bare NiSi(010), in the setting Pnma, whose b is the shortest axis, Br atom (in Br3Ti; bonded to Ti, and to Si of the surface) of reacted TiBr4 (split into Br3Ti (on Ni and Si) and Br (on Si)), coverage 0.89 per nm² by r2SCAN+rVV10 (remark: the thin slab distorts; the surface is metastable, as it has a lower form; other products may be lower) → bond length d(Br-Ti) 2.72 Å, distance from adsorbate Br to the bonded surface Si atom 2.46 Å, height relative to the topmost heavy atom of the surface before adsorption 2.2 Å